Calculated properties

Calculations on triclinic Ti2Fe3SiO10 (P1) with r²SCAN+U yield a net magnetic moment μ of 0.00 Bohr magnetons per atom.
With r²SCAN+rVV10, we obtain for orthorhombic Nb2Cu3N3S (Pca21) a net magnetic moment μ of 0.00 Bohr magnetons per atom.
Calculations on monoclinic zinc manganese vanadium nitride (Zn3MnVN4) (P2) with DFT-r2SCAN yield a net magnetic moment μ of 0.00 Bohr magnetons per atom.
With DFT-r2SCAN, we obtain for SrCoPdP2 (Cmme) a net magnetic moment μ of 0.28 Bohr magnetons per atom.
With DFT-r2SCAN, we obtain for cubic GaBa2SbO6 (Fm-3m) a net magnetic moment μ of 0.00 Bohr magnetons per atom.
Calculations on orthorhombic WMnCuO5F (Pna21) with r²SCAN+U yield a net magnetic moment μ of 0.33 Bohr magnetons per atom.
With DFT-r2SCAN, we obtain for monoclinic lanthanum gold ruthenium oxide (LaAuRuO4) (P2/c) a net magnetic moment μ of 0.00 Bohr magnetons per atom.
With r²SCAN+rVV10, we obtain for CrB-type NiB a net magnetic moment μ of 0.00 Bohr magnetons per atom.
With DFT-r2SCAN, we obtain for tetragonal FeRu5Al4 intermetallic (P4/mmm) a net magnetic moment μ of 0.00 Bohr magnetons per atom.
With DFT-r2SCAN, we obtain for monoclinic GaAg3SiO5 (P21/c) a net magnetic moment μ of 0.00 Bohr magnetons per atom.
With DFT-HSE06, we obtain for rhombohedral barium iron oxide (Ba2Fe3O7) (R3m) a net magnetic moment μ of 0.00 Bohr magnetons per atom.
Calculations on CoFeInO4 (R3m) with r²SCAN+U yield a net magnetic moment μ of 0.00 Bohr magnetons per atom.
Calculations on tetragonal Co2PtCu2 intermetallic (P4/mmm) with DFT-r2SCAN (remark: the magnetic order is undecided) yield a net magnetic moment μ of 0.81 Bohr magnetons per atom.
With DFT-r2SCAN, we obtain for tetragonal CoSe (P4/nmm) a net magnetic moment μ of 0.00 Bohr magnetons per atom.
Calculations on orthorhombic Au3KGeS4 (Pbca) with DFT-r2SCAN yield a net magnetic moment μ of 0.00 Bohr magnetons per atom.
Calculations on triclinic magnesium niobium silicide (MgNb2Si) (P-1) with DFT-r2SCAN yield a net magnetic moment μ of 0.00 Bohr magnetons per atom.
With DFT-r2SCAN, we obtain for orthorhombic molybdenum carbide (Mo2C) (Pbcn) a net magnetic moment μ of 0.00 Bohr magnetons per atom.
With r²SCAN+rVV10, we obtain for monoclinic RuSiO5 (C2/c) (remark: the magnetic order is undecided) a net magnetic moment μ of 0.00 Bohr magnetons per atom.
Calculations on monoclinic scandium vanadium oxide (ScV2O6) (Cm) with DFT-HSE06 (remark: the magnetic order is undecided) yield a net magnetic moment μ of 0.11 Bohr magnetons per atom.
Calculations on tetragonal SrSO4 (I41/a) with DFT-r2SCAN yield a net magnetic moment μ of 0.00 Bohr magnetons per atom.
With r²SCAN+U, we obtain for hexagonal copper tin oxide (CuSnO3) (P63/mmc) (remark: the magnetic order is undecided) a net magnetic moment μ of 0.21 Bohr magnetons per atom.
Calculations on SrMg4O5 (Cmcm) with DFT-r2SCAN yield a net magnetic moment μ of 0.00 Bohr magnetons per atom.
With DFT-r2SCAN, we obtain for orthorhombic barium zirconium silicide (BaZr4Si2) (Aea2) a net magnetic moment μ of 0.00 Bohr magnetons per atom.
With DFT-r2SCAN, we obtain for Ag5H2F12 (P21/c) (remark: the magnetic order is undecided) a net magnetic moment μ of 0.05 Bohr magnetons per atom.